First-principles data

## TaIBr$_3$ (C2/m, No. 12)
HSE06+D3 results
energy of formation: -0.9 eV/atom

## π-SnSe, H interstitial (H$_\text{i}$)
r2SCAN+rVV10, against HSE06's band edges results
defect's donor level, below the conduction-band bottom: 0.68 eV
defect's acceptor level, above the valence-band top: 0.93 eV
defect's deepest level, from the nearer band edge: 0.68 eV
formation energy of interstitial H⁺ at the valence-band top: 0.73 eV

## Al$_2$DySmO$_6$ (Pmn2$_1$, No. 31)
r²SCAN results
bulk modulus: 207 GPa

## HfAs$_2$O$_7$ (P2$_1$, No. 4)
r²SCAN results
energy of formation: -2.1 eV/atom

## Al$_3$Be$_2$Zn$_2$Li$_3$S$_{10}$ (Pna2$_1$, No. 33)
r²SCAN results
energy of formation: -1.3 eV/atom

## Cr2Te4O11 (P21)
r²SCAN results
energy of formation: -1.5 eV/atom

## IrPt3Sb4 (P-3m1), (10-13) surface
r²SCAN results
work function: 4.8 eV

## ZnCuGeO$_4$ (Imma, No. 74)
HSE06 results
energy of formation: -1.4 eV/atom

## Ta$_3$NdO$_9$ (Pmc2$_1$, No. 26), spin polarization neglected
r²SCAN results
energy of formation: -3.3 eV/atom

## Ba4Cu3ScO9 (Pm-3n), ion: O, by: vacancy, directions: 3
a learned potential (on structures that it relaxed and DFT didn't) results
migration barrier for O by vacancies in all three directions, by a learned potential: 2.40 eV

## MgZrO3 (R3c)
r²SCAN results
density: 4.73 g/cm³
energy above competing phases: 48 meV/atom
cohesive energy: 6.57 eV/atom

## Ti$_{16}$Sr$_{15}$N$_{32}$ (P4mm, No. 99)
r²SCAN results
energy of formation: -1.5 eV/atom